Q: What does DFT-HSE06 give for MoSi2-type HfPd2?
A: The electronic DOS in a window of about ±0.4 eV centered on the Fermi energy is 0.437 states/eV per atom.

Q: What does DFT-PBEsol give for neutral v_V in Nb4VSi3 (C2/c, No. 15) (32-site supercell)?
A: The electronic DOS in a window of about ±0.4 eV centered on the Fermi energy is 0.635 states/eV per atom.

Task: estimate the r2SCAN+D3(BJ) result for Ag_Pt in LaPtAs (P63/mmc, No. 194) (1 out of 8).
Answer: electronic DOS in a window of about ±0.4 eV centered on the Fermi energy 0.438 states/eV per atom

Q: What does DFT (LDA) give for P_N (4-fold site) in U2N3 (P-3m1, No. 164) (1 out of 18)?
A: The electronic DOS in a window of about ±0.4 eV centered on the Fermi energy is 1.476 states/eV per atom, the spin polarization near E_F is 41.99 %, the total magnetization of the cell is 15.88 μB and the largest single-site spin moment (m_max) is 1.095 μB.

Q: What does N12 give for VMoSb4 (Cm)?
A: The electronic DOS in a window of about ±0.4 eV centered on the Fermi energy is 0.511 states/eV per atom.

Q: What does vdW-DF-cx give for neutral V_Sn in AgSnBi (R-3m, No. 166) (24-site supercell)?
A: The electronic DOS in a window of about ±0.4 eV centered on the Fermi energy is 0.300 states/eV per atom.

Q: What does DFT-PBEsol give for Y substituting for Dy in DyCu4In (F-43m) (1 in 4)?
A: The electronic DOS in a window of about ±0.4 eV centered on the Fermi energy is 0.830 states/eV per atom, the spin polarization near E_F is -68.72 %, the total magnetization of the cell is 14.66 μB and the largest single-site spin moment (m_max) is 4.728 μB.

Q: What does DFT-r2SCAN give for Au_Pd in Ti6PdIn (Pm-3, No. 200) (1 out of 4)?
A: The electronic DOS in a window of about ±0.4 eV centered on the Fermi energy is 1.133 states/eV per atom.

Q: What does TM give for Zr2Hf2S6TeSe (Cm, No. 8)?
A: The electronic DOS in a window of about ±0.4 eV centered on the Fermi energy is 0.169 states/eV per atom.

Q: What does SOGGA give for neutral Si_i in Pt2PdSi4 (R-3m, No. 166) (28-site supercell)?
A: The electronic DOS in a window of about ±0.4 eV centered on the Fermi energy is 0.286 states/eV per atom.

Q: What does r2SCAN+rVV10 give for In_Zn in SrAgZnSi2 (I-4m2, No. 119) (1 out of 5)?
A: The electronic DOS in a window of about ±0.4 eV centered on the Fermi energy is 0.204 states/eV per atom.

Q: What does DFT-HSE06 give for neutral V_Zr (site 2 of 3) in Sc3Zr5N8 (R-3m, No. 166) (32-site supercell)?
A: The electronic DOS in a window of about ±0.4 eV centered on the Fermi energy is 0.181 states/eV per atom.

Q: What does r2SCAN+D3(BJ) give for VTeSe4 (C2/m, No. 12)?
A: The electronic DOS in a window of about ±0.4 eV centered on the Fermi energy is 0.304 states/eV per atom, the spin polarization near E_F is 49.32 % and the largest single-site spin moment (m_max) is 1.596 μB.

Task: estimate the DFT-r2SCAN result for a neutral Ga vacancy in Ba4SrGaAl5 (P-6m2) (44-atom cell).
Answer: electronic DOS in a window of about ±0.4 eV centered on the Fermi energy 0.561 states/eV per atom

Task: estimate the MS0 result for Ta_Hf (8-fold site) in Hf5In3 (P63/mcm, No. 193) (1 out of 20).
Answer: electronic DOS in a window of about ±0.4 eV centered on the Fermi energy 0.811 states/eV per atom

Task: estimate the DFT (LDA) result for Cd_Ga in La2Ag3GaAl4 (P-4m2, No. 115) (1 out of 4).
Answer: electronic DOS in a window of about ±0.4 eV centered on the Fermi energy 0.491 states/eV per atom